Formula & Space group & System & Functional & Remark & Spin density integrated over the atom's Voronoi cell [electrons] \\
\hline
monoclinic HfO2 & P21/c & C on O's site next to Si on Hf's site, charge -1, spin 1/2, on the O site with 4 Hf at a mean 2.20 Å, about C1 symmetry, nucleus: Hf with 6 O at 2.05 to 2.30 Å and 1 C at 2.51 Å, 2.51 Å from the atom with the most spin & DD-PBE0 on HSE06 geometries & this charge is never the stable one & 0.019 \\